DFT results

When HfZrO4 [No. 50] is calculated with PBEsol, the energy relative to the P4/nbm phase is -10.67 meV atom⁻¹.